DFT results

| Compound | Space group | Functional | Result |
|---|---|---|---|
| BaAg2InSe4 | I-42m | DFT-PBEsol | electronic DOS in a window of about ±0.2 eV centered on the Fermi energy 0.314 states/eV per atom; isotropic shear modulus μ (Hill approximation) 17.59 GPa; aggregate Young's modulus Y (VRH) 46.96 GPa; stiffness matrix element C11 95.15 GPa; stiffness matrix element C12 62.95 GPa; stiffness matrix element C13 26.21 GPa |
| Ru$_8$Sn | I4/mmm | DFT-PBEsol | electronic DOS in a window of about ±0.2 eV centered on the Fermi energy 0.852 states/eV per atom |